Calculated properties

When CdInAlS4 (I-4) is calculated with r²SCAN+rVV10, the elastic shear modulus is 18 GPa and the Young's modulus is 47 GPa.
When the (001) surface of Ta4SiB (P4/mcc) is calculated with DFT-r2SCAN, the WF is 4.8 eV.
When rhombohedral BiFeO3 (R3c) is calculated with DFT-r2SCAN, the largest e33 over all crystal orientations is 5.09 C/m², the maximum longitudinal piezoelectric coefficient d33 is 148.67 pC/N, the maximum shear piezoelectric coefficient is 291.8 pC/N, the hydrostatic piezoelectric coefficient dh is 28.5 pC/N, the lowest principal piezoelectric d coefficient (E ∥ polar axis) is 5.7 pC/N and the maximum effective transverse piezoelectric coefficient e31,f is 7.64 C/m².
When Zr2Se (Pnnm) is calculated with r²SCAN+rVV10, the volumetric mass density is 7.21 g/cc, the formation energy with respect to competing phases is -16 meV atom⁻¹, the E_coh is 5.98 eV per atom and the total density of states (TDOS) at EF is 0.59 per eV per atom.
We ran DFT-r2SCAN on stannite-type Cu2CdSiTe4 and found that its lattice thermal conductivity along the most conductive direction at 300 K (BTE, r2SCAN) is 5.32 W/mK.
We ran DFT-HSE06 on Bi4GeSe7 (P-3m1) and found that its calculated minimum vertical gap between the valence and conduction bands is 0.86 eV.
When KGaSb4 (Pnma) is calculated with HSE06 with spin-orbit coupling where it matters, at 300 K, the m*_DOS,h (HSE06) is 0.45 mₑ.
When W2AlSi3 (P4mm) is calculated with the Boltzmann equation for a metal (on r²SCAN's electron-phonon coupling, with PBEsol's spin-orbit correction), the conduction-electron mean free path at 300 K calculated with r2SCAN plus any correction for spin-orbit interaction is 8.2 nm, the resistivity due to phonon scattering at 300 K, calculated with the r2SCAN functional and any correction for spin-orbit interaction is 23.87 micro-ohm cm, the r2SCAN resistivity of a square wire of width 8 nm at 300 K, including any spin-orbit correction is 37.5 micro-ohm cm, the electron transport relaxation time τtr at 300 K (Drude model, r2SCAN, incl. any SOC correction) is 15.9 fs, the maximum-to-minimum directional resistivity ratio is 2.62 and the electrical resistivity due to phonon scattering at 300 K along the least resistive direction is 18.95 micro-ohm cm.